First-principles data

When C6H18AlCl3N2 [Pnma, No. 62] ([100] axis strained uniaxially by +1%) is calculated with rVV10 (remark: doubtful), the harmonic mean of the directional hole effective masses is 2.950 mₑ.
When ruthenium oxide (RuO4) [C2/c, No. 15] is calculated with r2SCAN+D3(BJ) (remark: doubtful), the harmonic mean of the directional hole effective masses is 4.442 mₑ.